Simulation summary

Q: What does r2SCAN+rVV10 give for the reaction O-H* + Ru(EtCp)(dmpd) → O-Ru(EtCp)* + Hdmpd (Ru(EtCp)(dmpd) = (2,4-dimethylpentadienyl)(ethylcyclopentadienyl)ruthenium) at a full inhibitor layer of acetic acid (bound by AcOH + OH* → C2H3O2* + H2O; 0.7 per nm²) on SiOCH model surface of methylated a-SiO2 (2.8 Si-CH3/nm², 1.4 OH/nm²) (1.45 nm² supercell) (remark: one patch of a glass that a learned potential made; the slab may have a lower form)?
A: The d(H–C) of the reacting pair at the TS is 1.44 angstrom, the d(Ru–O) of the reacting pair at the TS is 2.16 angstrom, the d(O–H) of the reacting pair at the TS is 1.17 angstrom, the shortest reacting Ru–C bond distance in the transition-state structure, of 5 is 2.15 angstrom and the maximum reacting Ru-C separation at the transition state among 5 is 3.51 angstrom.